First-principles data

Ag5Se4 (I4/m), (001) facet, 8.6 Å thin film; PBEsol; surface energy 0.21 J/m2
Sc5SbSe4 (Immm), (010) surface, 9.7 Å film; BEEF-vdW (remark: doubtful: it includes the strain energy of another functional's geometry); surface energy 0.84 J/m2